r2SCAN+rVV10 gives initially bare Si₀.₅Ge₀.₅(100)-p(2×2) with buckled dimers after adsorption of 4.9 H per nm² (1.23 nm^2 surface supercell) (remark: from a provisional projection; one random arrangement of the alloy) a mean H-Si ICOHP for added H bonded to 1 Si of -6.10 eV and a mean ICOBI per H–Si bond, added H with 1 Si neighbours of 0.94.